Simulation summary

Compound; Symmetry; Theory; Theoretical density [g/cm3]; Decomposition energy (negative if stable) [meV atom⁻¹]; Atomization energy per atom [eV/atom]; Density of states at the Fermi energy [per eV per atom]
Ce3Ni2B2N3; I4/mmm; DFT-r2SCAN; 7.71; -6; 6.03; 0.61